First-principles data

formula & symmetry & case & method & density of states within about 0.4 eV of the Fermi energy [states/eV per atom] \\
\hline
KMo2AgC2 & P-6m2 & neutral Ag-on-C antisite, 24-atom cell & LDA & 0.547 \\